Calculated properties

DFT-PBE run on ScLiSn (F-43m), neutral Sc vacancy, 24-atom cell, from the pure elements finished: energy of formation = 0.65 eV
DFT-PBE run on NaCl-type HfC, neutral C vacancy, supercell size: 32 atoms, chemical potential limit: Hf-rich (remark: doubtful: it includes the strain energy of another functional's geometry) finished: energy of formation = -0.59 eV
DFT-PBEsol run on BaSrTa₂O₆ (barium strontium tantalum oxide) (No. 123), neutral Ta vacancy, 30-atom cell, μ_i = μ_i(pure element) finished: energy of formation = 1.13 eV
MACE-MPA-0 (machine-learned potential) run on HfMoCN (No. 143), neutral Mo vacancy (3-fold site), 36-atom cell, μ_i = μ_i(pure element) finished: energy of formation = 1.98 eV
PET-OMat-S+D3(BJ) (machine-learned potential) run on MoSSe (No. 156), neutral Se vacancy (site 2 of 4), 36-atom cell, μ_i = μ_i(pure element) finished: energy of formation = 3.05 eV
DFT-PBE run on Suzuki-type Li₆MgCl₈ (No. 225), neutral Cl vacancy (5-fold site), 30-atom cell, μ_i = μ_i(pure element) (remark: doubtful: it includes the strain energy of another functional's geometry) finished: energy of formation = 4.35 eV
PET-MAD-S 1.6 (machine-learned potential) run on NaAg₂ intermetallic (No. 227), neutral Na vacancy, supercell size: 24 atoms, chemical potential limit: Na-rich finished: energy of formation = 1.16 eV
PBE+D3(BJ) run on Ga₄TeSe₂S (No. 156), neutral Ga vacancy (site 4 of 4), 32-atom cell, μ_i = μ_i(pure element) finished: energy of formation = 2.51 eV
SCAN run on ordered W₀.₂₅Mo₀.₇₅S₂ (No. 187), neutral Li interstitial, 48-atom cell, μ_i = μ_i(pure element) (remark: doubtful: it includes the strain energy of another functional's geometry) finished: energy of formation = -0.35 eV
DFT (LDA) run on GeSi2N4 (Pm), neutral N vacancy (site 3 of 8), 28-atom cell, from the pure elements (remark: doubtful: it includes the strain energy of another functional's geometry) finished: energy of formation = 6.11 eV
DFT-PBEsol run on Al₂AsPO₈ (No. 82), neutral O interstitial, 24-atom cell, μ_i = μ_i(pure element) finished: energy of formation = 1.74 eV
DFT-PBE run on ordered Sn₀.₂₅Ge₀.₇₅Te (No. 8), neutral Te vacancy (site 3 of 4), 32-atom cell, μ_i = μ_i(pure element) (remark: doubtful: it includes the strain energy of another functional's geometry) finished: energy of formation = 1.18 eV